Simulation summary

Cd2ZnAsI3 (Pm) by r2SCAN+rVV10 -> K_0 21 GPa
full-Heusler Fe2TiGe (No. 225) by r2SCAN+rVV10 -> K_0 238 GPa
LiMoO3 (No. 9) by r2SCAN+U -> K_0 137 GPa
Ba(IO3)2 (Pa-3) by r2SCAN -> K_0 7 GPa
MnZnAl2Sb2Te2 (R3m) by r2SCAN+rVV10 -> K_0 52 GPa
LiY2MgZrN4 (No. 160) by r2SCAN -> K_0 168 GPa
CuNi5S4 (C2) by PBEsol -> K_0 138 GPa
Ag2MgGeTe4 (No. 121) by r2SCAN+rVV10 -> K_0 45 GPa
GdBiFe2O6 (No. 6) by r2SCAN -> K_0 115 GPa
Ti2NbCN2 (No. 166) by r2SCAN -> K_0 299 GPa
Li2Ni3Co3TiO9 (No. 157) by r2SCAN -> K_0 178 GPa
Ba2CuO3 (No. 12) by r2SCAN+U -> K_0 82 GPa
BaTi4V6O24 (No. 148) by r2SCAN+U -> K_0 41 GPa
Tl2PtSiS4 (I4/mcm) by r2SCAN+rVV10 -> K_0 41 GPa
RuVO4 (Pc) by r2SCAN -> K_0 230 GPa
Hf2TiO6 (P42/mnm) by r2SCAN -> K_0 229 GPa